Within r2SCAN+rVV10, CaWO4(001)/Si3Ge(112) [diamond structure (110)] is found to have an ideal work of separation of 0.582 J/m², a shortest interfacial contact distance of 1.75 angstrom and an interfacial dipole energy of -1.31 eV.
Within r2SCAN+rVV10, manganese mononitride (F-43m) is found to have a maximum local magnetic moment of 2.80 μB, a μ_0M_s of 0.00 T, an abs(P(EF)) of 0.00 % and an E(lowest non-FM order) − E(FM) of -150 meV per magnetic atom. In the lab, MnN (θ, tetragonally distorted rocksalt, I4/mmm) shows an ordered moment of 3.3 μB (for Mn, 298 K, neutron powder diffraction).
Within r2SCAN, Mn3CoSi4 (R3) is found to have an epitaxial strain on Co(0001) (best simple symmetry-preserving lattice match) of 22.7 %.
Within r2SCAN+rVV10 with HSE06 band edges, the Tl(0001)–single-layer MoSSe (Se side down) interface (remark: this method failed a lab check: a barrier's change between two contacts, against spectra) is found to have an n-type Schottky barrier of 0.450 eV and a p-type Schottky barrier of 1.50 eV.